Simulation summary

Formula; Symmetry; Case; Theory; Remark; d(Co–C) for the 4 closest C atoms [Å]; Stretching force constant between cobalt and each of its 4 nearest carbon atoms [eV/Å²]
C; Fd-3m; Co on C's site, charge -2, 3 unpaired electrons; PBEsol; "its small supercell probably lowers the symmetry; from a small supercell, whose images affect the defect strongly"; 1.76; 24.3